Task: estimate the rev-vdW-DF2 result for HfGe [Fm-3m, No. 225].
Answer: mean density of states in a window of roughly ±0.4 eV centred on EF 0.260 states/eV per atom

Task: estimate the r2SCAN result for HgCd2 [I4/mmm, No. 139].
Answer: cell volume per atom 22.9 Å3/atom

Task: estimate the PBEsol result for NbRuNiAl [I-4m2, No. 119].
Answer: formation energy -0.44 eV/atom

Q: What does HSE06 give for Rb3FeO3 [C2/m, No. 12]?
A: The calculated width of the largest electronic gap close to EF is 3.431 eV, the calculated gap between the highest occupied and lowest unoccupied levels is 3.431 eV and the max. atomic spin moment ms is 3.848 μ_B.

Q: What does HSE06 give for the (101) surface of Nb5Te4 [I4/m] (3.4 Å film)?
A: The mean density of states in a window of roughly ±0.2 eV centred on EF is 0.459 states/eV per atom.

Task: estimate the PBEsol result for a (001) film of Mg4Y3Cu2 (about 8 Å thick (on the ordered crystal's own axes)).
Answer: calculated E_gap 0.00 eV

Task: estimate the r2SCAN result for a neutral Zr antisite on the Co site (Zr_Co) in MgZrCo4 [F-43m, No. 216] (24-atom cell).
Answer: average outward breathing displacement of the defect's nearest neighbours 0.085 Å and maximum host-atom displacement 0.130 Å

Q: What does r2SCAN give for PtAu2 [P-3m1]?
A: The mean density of states in a window of roughly ±0.2 eV centred on EF is 0.397 states/eV per atom and the mean magnitude of the group velocity on the Fermi surface is 8.596 10⁵ m/s.